Calculated properties

Compound, Symmetry, System, Method, Hole mass (harmonic mean over directions) [m_e]
trigonal ordered Sn0.75Si0.25S2, P-3m1, lattice parameters set to Sn3SiSe8 values, PBE+D3(BJ), 1.765
monoclinic GeSiAs2O, Cc, "-3.6% (100) biaxial strain, out-of-plane dimension fixed", LDA, 0.386